Computed values

the product complex of the gas-phase ligand exchange AlH(CH3)2 + AlCl3 → AlH(CH3)Cl + Al(CH3)Cl2, singlet / ωB97X-D3(BJ) / H-Al Mayer bond order (extra bond between the reactants) 0.47 / sum of Hirshfeld charges on the atoms of the first reactant 0.06 e